First-principles data

Calculations on Be2TaVC2 (P-6m2) with PBEsol yield a heat of formation of -0.2 eV atom⁻¹. Calculations on NaLiFe4O6 (P-3m1) with PBE yield a heat of formation of -1.3 eV atom⁻¹. With PET-OMat-S (machine-learned potential), we obtain for Ba2ZnBi2 (Ibam) a heat of formation of -0.7 eV atom⁻¹. With SCAN, we obtain for MoReS3Se (Pmm2) (remark: doubtful: it includes the strain energy of another functional's geometry) a heat of formation of -0.5 eV atom⁻¹. Measurements on TiO2 (phase not stated) find a formation enthalpy of -939.7 kJ/mol (298.15 K). Calculations on TiO2 (Pnma) with PBEsol (remark: doubtful: it includes the strain energy of another functional's geometry) yield a heat of formation of -3.1 eV atom⁻¹. With RPBE, we obtain for ScSi2VO8 (I-4m2) a heat of formation of -2.4 eV atom⁻¹. Calculations on Na2Mn3P2Cl2 (C2/c) with PBEsol yield a heat of formation of -0.4 eV atom⁻¹. Calculations on TiTaW2Co12 (Amm2) with PET-OMat-S (machine-learned potential) yield a heat of formation of -0.2 eV atom⁻¹. With PBE+D3, we obtain for LiAg2Sn (P4_2/mmc) (remark: doubtful: it includes the strain energy of another functional's geometry) a heat of formation of -0.1 eV atom⁻¹. With r²SCAN+D3(BJ), we obtain for Al3B5N8 (Amm2) a heat of formation of -1.0 eV atom⁻¹. As measured, Sb2Se3 (phase not stated) has a formation enthalpy of -133 kJ/mol (298.15 K, derived from enthalpy of mixing at 935 K, liquid mixing calorimetry). Calculations on rhombohedral Sb2Se3 (R-3m) with optB88-vdW yield a heat of formation of -0.3 eV atom⁻¹. Experiment gives ZnS (phase not stated) a formation enthalpy of -205.98 kJ/mol, or -1.0674 eV/atom (298.15 K). Calculations on 4H-ZnS (initial space group P63mc, form 2) with LDA (remark: doubtful: it includes the strain energy of another functional's geometry) yield a heat of formation of -0.9 eV atom⁻¹. With PET-MAD-S 1.6 (machine-learned potential), we obtain for WSiC2 (P3m1) a heat of formation of 0.1 eV atom⁻¹. Calculations on LiAg2 (Fd-3m) with MACE-MPA-0 (machine-learned potential) yield a heat of formation of -0.1 eV atom⁻¹. With MS2, we obtain for Na3RbF4 (Pm-3m) (remark: doubtful: it includes the strain energy of another functional's geometry) a heat of formation of -2.5 eV atom⁻¹. With RPBE, we obtain for Pb2HfNbO6 (P4mm) (remark: doubtful: it includes the strain energy of another functional's geometry) a heat of formation of -2.2 eV atom⁻¹. With WC, we obtain for Sn2CGe (R3m) (remark: doubtful: it includes the strain energy of another functional's geometry) a heat of formation of 0.7 eV atom⁻¹. Calculations on NbNiAl2 (I-4m2) with r²SCAN yield a heat of formation of -0.3 eV atom⁻¹. With r²SCAN, we obtain for Nb2TaCN2 (I4mm) a heat of formation of -1.0 eV atom⁻¹. Calculations on Pb2SnTiO6 (P4/mmm) with PBE yield a heat of formation of -1.8 eV atom⁻¹. Calculations on K2Br3 (R-3c) with PET-OMat-S (machine-learned potential) yield a heat of formation of -1.3 eV atom⁻¹. With PET-MAD-S 1.6 (machine-learned potential), we obtain for AuScPb2 (Fm-3m) a heat of formation of 0.0 eV atom⁻¹. Calculations on Bi2TiMoO8 (C2) with PBE yield a heat of formation of -2.0 eV atom⁻¹. Calculations on In3GaSb2As2 (P-4m2) with r²SCAN yield a heat of formation of -0.3 eV atom⁻¹. Calculations on Ti4In2CO (P-3m1) with r²SCAN (remark: doubtful: it includes the strain energy of another functional's geometry) yield a heat of formation of -1.1 eV atom⁻¹. Calculations on LiLaVAs2 (Pmmm) with PBEsol yield a heat of formation of -0.7 eV atom⁻¹. Calculations on SnTi2S6 (P-3m1) with PBE+D3(BJ) yield a heat of formation of -1.1 eV atom⁻¹. Calculations on Ta3AlC2 MAX phase with WC (remark: doubtful: it includes the strain energy of another functional's geometry) yield a heat of formation of -0.6 eV atom⁻¹. Measurements on Al2Cu (I4/mcm) find a formation enthalpy of -9.75 kcal/mol (298 K). Calculations on fluorite-type Al2Cu (Fm-3m) with PBEsol yield a heat of formation of -0.2 eV atom⁻¹. With LDA, we obtain for BiSbTe3 (R3m) (remark: doubtful: it includes the strain energy of another functional's geometry) a heat of formation of -0.1 eV atom⁻¹. With PET-OMAD-S (machine-learned potential), we obtain for GeSi11 (C2) a heat of formation of 0.0 eV atom⁻¹. With PBE, we obtain for RbBe2BO3F2 (R32) a heat of formation of -2.9 eV atom⁻¹.